DFT results

Q: What does HSE06+D3 give for Ga4Se3Te3 in Cm?
A: The computed smallest direct gap is 1.236 eV.